According to rev-vdW-DF2, (CH3)3CNH2 on Mo(111) has a change in zero-point energy upon adsorption of 0.04 eV, a q_Bader(ads) of 0.00 e, a ΔWF on adsorption, 1.2 nm² per adsorbate of -0.77 eV and a maximum harmonic vibrational wavenumber of the adsorbate of 3333 cm⁻¹.